At the r²SCAN level, an O atom (neighbours Ga at 1.84 Å (which has 5 O), Ga at 1.87 Å (5 O), In at 2.09 Å (4 O)) in reduced-density amorphous InGaZnO₄ (ρ = 4.75 g cm⁻³) (defect-free, quenched sample 7) (remark: not checked against measurements; a learned potential made the glass) shows an initial-state O 1s binding-energy shift (relative to its element's mean in the defect-free film) of 0.08 eV.